Calculated properties

With M06-SX, we obtain for monoclinic TiTe3 in P21/m a computed energy band gap of 0.00 eV.